First-principles data

1. wurtzite-type ZnO with beryllium substituted on 8.33% of the cation sites, (0001) film at -2% biaxial strain, one quasi-random Zn44Be4O48 cell, lowest unconstrained path found for polarization reversal in 48 formula units: DFT (PBEsol) (remark: not checked against measurements) ferroelectric switching barrier 62.4 meV per formula unit
2. polar Pca2₁ phase of HfO$_{2}$ with 6.25 cat.% Nd and compensating vacancies on 1.56% of O sites, (111) film at +2% biaxial strain, one quasi-random Hf30Nd2O63 cell, uniform polarization reversal through the tetragonal structure: HSE06 on r2SCAN+rVV10 geometries (remark: not checked against measurements; the tetragonal structure is no minimum here, so the path may pass by others) ferroelectric switching barrier 59.0 meV per formula unit
3. polar Pca2₁ phase of ZrO$_{2}$ with 6.25 cat.% Sr and compensating vacancies on 3.12% of O sites, (111) film at -2% biaxial strain, one quasi-random Zr30Sr2O62 cell, uniform polarization reversal with oxygen crossing the cation planes, through Pbcm: DFT-LDA (remark: not checked against measurements) ferroelectric switching barrier 119.1 meV per formula unit, energy of the switched state referenced to the as-built state, dopants staying on the same sites 7.4 meV per formula unit, spontaneous polarization P$_{s}$ (half the switched charge along c) 69.2 μC cm⁻²
4. ZrO$_{2}$ (polar orthorhombic, No. 29) doped with V on 3.12% of cation sites and N on 1.56% of anion sites, stress-free, one quasi-random Zr31VO63N cell, uniform polarization reversal with the polar and spacer layers swapping roles: DFT-LDA (remark: not checked against measurements) ferroelectric switching barrier 35.0 meV per formula unit, energy of the switched state referenced to the as-built state, dopants staying on the same sites 8.0 meV per formula unit, spontaneous polarization P$_{s}$ (half the switched charge along c) 53.8 μC cm⁻²
5. polar orthorhombic ZrO$_{2}$ (space group Pca2₁), (011) film at -2% biaxial strain, lowest unconstrained path found for polarization reversal in 32 formula units: r2SCAN+rVV10 (remark: not checked against measurements; the path passes a structure below both polar states) ferroelectric switching barrier 19.4 meV per formula unit
6. cation-codoped polar orthorhombic ZrO$_{2}$ containing Sc (6.25% of cation sites) and V (6.25% of cation sites), stress-free, one quasi-random Zr28Sc2V2O64 cell, uniform polarization reversal through the tetragonal structure: DFT-LDA (remark: not checked against measurements) ferroelectric switching barrier 14.2 meV per formula unit, energy of the switched state referenced to the as-built state, dopants staying on the same sites -0.1 meV per formula unit, spontaneous polarization P$_{s}$ (half the switched charge along c) 48.9 μC cm⁻²
7. Al$_{0.75}$Sc$_{0.25}$N (wurtzite), Mg content 8.33% and Si content 8.33% of cation sites, stress-free, one quasi-random Al28Sc12Si4Mg4N48 cell, uniform polarization reversal through the layered hexagonal structure: r2SCAN+rVV10 (remark: not checked against measurements) ferroelectric switching barrier 128.4 meV per formula unit, energy of the switched state referenced to the as-built state, dopants staying on the same sites 13.8 meV per formula unit, spontaneous polarization P$_{s}$ (half the switched charge along c) 114.9 μC cm⁻²
8. AlN (wurtzite), Ga content 16.7% and Y content 16.7% of cation sites, stress-free, one quasi-random Al32Ga8Y8N48 cell, lowest unconstrained path found for polarization reversal in 48 formula units: DFT (PBEsol) (remark: not checked against measurements) ferroelectric switching barrier 69.7 meV per formula unit
9. polar Pca2₁ phase of HfO$_{2}$ with 12.5 cat.% Gd and compensating vacancies on 3.12% of O sites, (111) film at -2% biaxial strain, one quasi-random Hf28Gd4O62 cell, uniform polarization reversal with oxygen crossing the cation planes, through Pbcm: DFT-LDA (remark: not checked against measurements) ferroelectric switching barrier 177.0 meV per formula unit, energy of the switched state referenced to the as-built state, dopants staying on the same sites 25.7 meV per formula unit, spontaneous polarization P$_{s}$ (half the switched charge along c) 73.1 μC cm⁻²
10. wurtzite AlN with Mg on 16.7% of the cation sites and Hf on 16.7% of the cation sites, (0001) film at -2% biaxial strain, one quasi-random Al32Mg8Hf8N48 cell, lowest unconstrained path found for polarization reversal in 48 formula units: r2SCAN+rVV10 (remark: not checked against measurements) ferroelectric switching barrier 69.3 meV per formula unit
11. polar orthorhombic (Pca21) ZrO2 with Lu on 6.25% of the cation sites and compensating vacancies on 1.56% of the O sites, (111) film at +2% biaxial strain, one quasi-random Zr30Lu2O63 cell, uniform polarization reversal with oxygen crossing the cation planes, through Pbcm: r2SCAN meta-GGA (remark: not checked against measurements) ferroelectric switching barrier 161.5 meV per formula unit, energy of the switched state referenced to the as-built state, dopants staying on the same sites -3.2 meV per formula unit, spontaneous polarization P$_{s}$ (half the switched charge along c) 71.8 μC cm⁻²
12. Pca2₁ HfO$_{2}$ with 12.5% Y on cation sites and compensating vacancies on 3.12% of O sites, dopants filling adjacent cation planes perpendicular to the b axis in turn, stress-free, Hf28Y4O62 cell, uniform polarization reversal with oxygen crossing the cation planes, through Pbcm: DFT (PBEsol) (remark: not checked against measurements) ferroelectric switching barrier 163.5 meV per formula unit, energy of the switched state referenced to the as-built state, dopants staying on the same sites 16.3 meV per formula unit, spontaneous polarization P$_{s}$ (half the switched charge along c) 69.1 μC cm⁻²